{"compound": "(100)-oriented ScNdGe surface", "space_group": "No. 139", "system": "thickness t = 6.4 Å", "method": "PBEsol", "work function φ [eV]": 3.19}